When orthorhombic Be2Ga2O5 (beryllium gallium oxide) (space group No. 46) is calculated with GGA-PBEsol, the volume is 8.7 Å³/atom.
We ran r2SCAN+U on the (131) facet of orthorhombic CsFeF6 (cesium iron fluoride) (space group No. 65) and found that its surface energy is 0.12 J/m2.
When trigonal ThCeON2 (space group No. 156) is calculated with HSE, the calculated least direct gap is 2.41 eV.
When tetragonal Cs-Au-Ga compound CsAu9Ga16 (space group No. 123) is calculated with r2SCAN+rVV10, the shear modulus is 15 GPa and the Young's modulus is 40 GPa.
When the (110) facet of tetragonal Tc4GeSi (space group No. 123) is calculated with GGA-PBEsol, the surface energy is 2.32 J/m2.
When hexagonal Cu2PdTe3 (copper palladium telluride) (space group No. 194) is calculated with r²SCAN, the phonon-limited resistivity at 300 K is 60.8 μΩ cm.
We ran r2SCAN+rVV10 on chalcopyrite InAuS2 and found that its energy of formation is -0.36 eV/atom.
We ran r2SCAN+rVV10 on cubic Pd-Bi compound PdBi3 (space group No. 204) and found that its net moment is 0.00 μB/atom.